LAK on r2SCAN geometries gives an O atom (neighbours Ga at 1.86 Å (which has 4 O), Ga at 2.10 Å (4 O), In at 2.16 Å (6 O), In at 2.23 Å (6 O); 2.35 Å from the defect) at interstitial H (charge -1; as H on metal; nearest metals Ga at 1.7 Å, Ga at 1.8 Å, Ga at 2.5 Å, In at 2.8 Å and Ga at 3.2 Å) in amorphous InGaZnO4 (cooled at 270 K/ps) (remark: such values missed their lab check; a learned potential made the glass; usually not the lowest form at this charge; includes a lasting rearrangement of the glass) a quadrupole coupling C_Q of ¹⁷O of 1.61 MHz and a field-gradient asymmetry η of 0.86.
LAK on r2SCAN geometries gives an O atom (bonded to 3 In and 1 Zn; 3.50 Å from the defect) at interstitial H (charge -1; as H on metal; nearest metals In at 1.8 Å, Zn at 1.8 Å, In at 2.8 Å, Zn at 2.8 Å and Zn at 3.0 Å) in amorphous oxide with a metal composition of In:Ga:Zn = 3:1:2 (remark: such values missed their lab check; a learned potential made the glass; usually not the lowest form at this charge; includes a lasting rearrangement of the glass) a quadrupole coupling C_Q of ¹⁷O of 1.32 MHz.